ωB97X-D3(BJ) gives gaseous [(LiH)2]⁺ (doublet, cation of: lithium hydride dimer) a lithium–lithium distance of 3.213 angstrom and a closest Li-H distance of 1.745 angstrom.